RPBE//rev-vdW-DF2 predicts that adsorbed cyclo-CCHCHCHCH on the (0001) surface of ruthenium (remark: the same calculation in rev-vdW-DF2 missed its lab check) has an energy of formation from CH4(g) and H2(g) of 6.38 eV.